ZrNiBi in #51; r²SCAN+D3(BJ); unit-cell parameter a 4.036 Å; length of lattice vector b 3.261 Å; unit cell dimension c 9.977 Å; D_calc 9.078 g cm⁻³; ⟨d_NN⟩ 2.608 Å; mean interatomic distance between nickel and its 9 nearest neighbouring atoms 2.636 Å